Computed values

## CuCNTe in P6_3mc
LDA results
cell volume per atom: 21.7 Å^3/atom

## MgAg2SnTe4 in Fmm2
HSE06 results
calculated bandgap energy: 0.88 eV